Calculated properties

r²SCAN+rVV10 run on a-GeAsTeSe (atomic ratio Ge:As:Te:Se = 43:9:25:23) (remark: a learned potential made the glass) finished: density ρ = 5.08 g cm⁻³
r²SCAN+rVV10 run on a-Sn21.6Zn17.6O60.8 (remark: a learned potential made the glass) finished: density ρ = 6.336 g cm⁻³, elastic modulus (E) = 117.114 GPa, mean number of nearest neighbours around a cation = 5.275, average bond distance = 2.048 Å, formation energy per atom = -1.696 eV per atom